Within HSE06 hybrid DFT, Y4CPb2 [I4/mmm] (remark: doubtful: it includes the strain energy of another functional's geometry) is found to have an E_form of -0.77 eV atom⁻¹.

ReMo3S8 [Imm2] was studied in r²SCAN-L (remark: doubtful: it includes the strain energy of another functional's geometry), where its E_form equals -0.83 eV atom⁻¹.